Crystal	System	Theory	Remark	Result
a-InGaZnO4 model prepared by cooling at 3 K/ps	Zn atom (bonded to 4 O and 1 H; to 5 O without the defect; 1.76 Å from the defect) at an O vacancy holding one H (charge -1; as H on metal; the missing O was bonded to 1 In, 1 Ga and 1 Zn; nearest metals In at 1.7 Å, Ga at 1.8 Å, Zn at 2.1 Å, Zn at 2.8 Å and Ga at 3.1 Å)	LAK on r2SCAN geometries	such values missed their lab check; a learned potential made the glass; metals trap two of the electrons, and in HSE06 such forms are almost never as stable as charge +1	⁶⁷Zn quadrupole coupling constant (C_Q) 23.5 MHz
a-InGaZnO (In:Ga:Zn = 5:1:6)	Zn atom (bonded to 4 O; 3.58 Å from the defect) at an O vacancy holding one H (charge +1; as H on metal; the missing O was bonded to 1 In, 1 Ga and 1 Zn; nearest metals Ga at 1.8 Å, In at 2.0 Å, Zn at 2.8 Å, In at 3.4 Å and Zn at 3.7 Å)	LAK on r2SCAN geometries	such values missed their lab check; a learned potential made the glass	⁶⁷Zn quadrupole coupling constant (C_Q) 19.0 MHz
amorphous In-Ga-Zn oxide (In:Ga:Zn = 1:1:2)	Zn atom (bonded to 4 O at 1.95 to 2.15 Å), defect-free, quenched sample 3	r2SCAN with semicore states	such values missed their lab check; a learned potential made the glass	⁶⁷Zn quadrupole coupling constant (C_Q) 26.8 MHz
amorphous Ga-Zn oxide (Ga:Zn = 1:5)	Zn atom (bonded to 4 O; 2.27 Å from the defect) at an O vacancy (charge +2; the missing O was bonded to 4 Zn; nearest metals Zn at 2.1 Å, Zn at 2.3 Å, Zn at 2.3 Å, Zn at 2.4 Å and Zn at 2.9 Å)	DFT (r2SCAN)	such values missed their lab check; a learned potential made the glass	⁶⁷Zn quadrupole coupling constant (C_Q) -28.2 MHz; EFG asymmetry parameter η 0.72
amorphous In-Zn oxide (In:Zn = 1:5)	Zn atom (bonded to 4 O at 1.96 to 2.04 Å), defect-free, quenched sample 1	r2SCAN with semicore states	such values missed their lab check; a learned potential made the glass	⁶⁷Zn quadrupole coupling constant (C_Q) 26.8 MHz
amorphous In-Ga-Zn oxide (In:Ga:Zn = 1:1:4)	Zn atom (bonded to 4 O; 2.57 Å from the defect) at an O vacancy (charge +2; the missing O was bonded to 1 In and 3 Zn; nearest metals Zn at 2.0 Å, Zn at 2.3 Å, In at 2.4 Å, Zn at 2.6 Å and Zn at 3.3 Å)	HSE06 on r2SCAN geometries	such values missed their lab check; a learned potential made the glass	⁶⁷Zn quadrupole coupling constant (C_Q) 20.7 MHz
amorphous In-Ga-Zn oxide (In:Ga:Zn = 1:3:6)	Zn atom (bonded to 4 O at 1.91 to 2.01 Å), defect-free, quenched sample 4	DFT (r2SCAN)	such values missed their lab check; a learned potential made the glass	⁶⁷Zn quadrupole coupling constant (C_Q) -18.7 MHz; EFG asymmetry parameter η 0.38
a-InGaZnO (In:Ga:Zn = 4:2:3)	Zn atom (bonded to 4 O at 1.93 to 2.00 Å) (the lower in coupling of 2 such), quenched structure 3, no defects	DFT (r2SCAN)	such values missed their lab check; a learned potential made the glass	⁶⁷Zn quadrupole coupling constant (C_Q) -11.0 MHz; EFG asymmetry parameter η 0.72